PBEsol+D3(BJ) gives Cd4Te3Se (space group Cm) a cell volume per atom of 32.0 Å³/atom.
WC gives Zr3Rh2PdAl3 (space group P-62m) an average DOS within approximately ±0.4 eV of the Fermi level of 0.517 states/eV per atom.
r2SCAN+SOC predicts that V(N)^{×} (next to 3 Ca and 3 Nb) in Ca4HfNb3N8 (space group R-3m) (pure-element reservoirs, 32-atom supercell) (remark: doubtful: it includes the strain energy of another functional's geometry) has a defect formation enthalpy ΔHf of 3.41 eV.
DFT-HSE06 gives Vac(Cr)^{×} in V2MoCr (space group P4/mmm) (pure-element reservoirs, 32-atom supercell) (remark: doubtful: it includes the strain energy of another functional's geometry) a defect formation enthalpy ΔHf of 2.45 eV.
PET-OMat-S (machine-learned potential) predicts that Sc4PdNi2Zn (space group R-3m) has an incompressibility of 98 GPa.
mBEEF gives a (101) slab of YGeS (space group P4/nmm) (17.2 Å thick) a work function Φ of 4.48 eV.
DFT-PBEsol predicts that V3MnGa2C2 (space group P3m1) has an average DOS within approximately ±0.4 eV of the Fermi level of 0.651 states/eV per atom, a spin polarization near EF of 8.41 % and a largest local magnetic moment (spin contribution) of 1.492 μ_B.
rev-vdW-DF2 gives Ru2CoNi2Al5 (space group P4mm) an average DOS within approximately ±0.2 eV of the Fermi level of 0.394 states/eV per atom.